Calculated properties

Pb3SSe2 (#164); WC (remark: doubtful: the gap is so narrow that the bands may be inverted); m_e* 0.12 m0
Tl2NbO3F (#107); DFT-HSE06 (remark: doubtful); m_e* 0.46 m0
ordered Zn0.5Cd0.5S0.25Se0.25Te0.5 (#38), (001) biaxial strain, ε_∥ = -2.4%, ε_⊥ = 0; PBEsol+D3(BJ); m_e* 0.10 m0
Rb5AuO2Se (#123); DFT-PBEsol (remark: doubtful); m_e* 0.93 m0
Cs5AuCl4 (C2/m); revTPSS (remark: doubtful); m_e* 1.47 m0
BaSc2HfO6 (P4/mmm); mBJ; m_e* 0.78 m0
SiCl2F3I (Cmce); DFT (LDA); m_e* 1.76 m0
ordered In0.125Al0.875As0.875P0.125 (#8), at 4 GPa; DFT-PBEsol (remark: doubtful); m_e* 0.31 m0
NaLaIn2I6 (#146); DFT-HSE06; m_e* 1.61 m0
Ca2Al2O5 (Immm), on the lattice of Sr2Al2O5; DFT-PBEsol; m_e* 0.48 m0
LaScRh2Te2 (#115); DFT-r2SCAN; m_e* 0.48 m0
ordered GaTeCl0.5Br0.5 (#8); rVV10; m_e* 0.32 m0
C7H5NO5 (#2), (100) biaxial strain, ε = +1.6%; HSE06+D3; m_e* 3.50 m0
Sr4Al6O12Te sodalite; DFT-r2SCAN; m_e* 0.38 m0
SrTiF6 (#225); DFT (LDA) (remark: doubtful); m_e* 5.16 m0
HfZr2Se6 (#163), (0001) biaxial strain, ε = +1%; GLLB-SC; m_e* 0.58 m0